First-principles data

Task: estimate the r2SCAN result for Ni₂ZrGe (space group P6₃/mmc).
Answer: formation energy per atom -0.64 eV per atom

Q: What does r2SCAN+rVV10 give for BaSrCdSb₂ (space group Cmc2₁)?
A: The εs is 16.8.

Q: What does PET-OMAD, quasi-harmonic to first order (on a structure that the potential relaxed and DFT didn't) give for Na2AuBi (space group Cmcm)?
A: The average linear thermal expansion coefficient at room temperature (machine-learning potential) is 38.5 10⁻⁶/K, the average Grüneisen parameter at room temperature from a machine-learning potential is 1.76, the linear thermal expansion coefficient along the a axis at room temperature from a machine-learning potential is 62.9 10⁻⁶/K, the coefficient of thermal expansion in the b direction at room temperature calculated with a machine learning interatomic potential is 11.1 10⁻⁶/K and the αc (300 K, MLIP) is 41.6 10⁻⁶/K.

Task: estimate the HSE06 result for α-CaAlF₅.
Answer: theoretical band gap 9.63 eV